DFT results

GAM run on Cd4Hg3S6Se [R3m, rhombohedral], pressure: 2 GPa finished: cell volume per atom = 26.9 Å³/atom
r²SCAN run on KMgRhH6 [F-43m] finished: electron band mass = 0.54 m_0
SevenNet-0 (machine-learned potential) run on Hf4ZnGaO2 [P-6m2] finished: bulk modulus B = 161 GPa
r²SCAN run on CoTe2 [Pnnm, orthorhombic] finished: DOS near EF (about ±0.2 eV) = 0.886 states/eV per atom
DFT-LDA run on Hf2TaSe3Te3 [P3m1], -3% biaxial strain in the (0001) plane finished: DOS near EF (about ±0.2 eV) = 0.452 states/eV per atom
HISS run on LaPd4Zn [F-43m] finished: theoretical bandgap energy = 0.00 eV
HSE run on Co3Se4V [P-43m, cubic] finished: C11 = 83.42 GPa, C12 = 26.36 GPa, C44 = -11.59 GPa
HSE run on AgGaSe4Zn2 [I-42m, tetragonal] finished: cell volume per atom = 24.1 Å³/atom
WC run on Mn3Mo [Immm, orthorhombic], -2.4% (001) biaxial strain finished: magnetization M = 0.79 μB/atom
GGA-PBEsol run on B2SSbZr4 [P-6m2, hexagonal] (remark: doubtful: the average over energy may be far from the value at the Fermi level itself, and can even change the other way) finished: DOS near EF (about ±0.2 eV) = 0.359 states/eV per atom
PET-MAD-S 1.6 (machine-learned potential) run on Zr3Ti6CN2 [C2/m], +1.6% biaxial strain in the (001) plane finished: lowest Γ-point phonon frequency excluding acoustic modes (imaginary reported as negative) = 129.5 cm⁻¹
vdW-DF-C09 run on P2STe2 [R-3m, rhombohedral] finished: lowest Γ-point phonon frequency excluding acoustic modes (imaginary reported as negative) = 66.43 cm⁻¹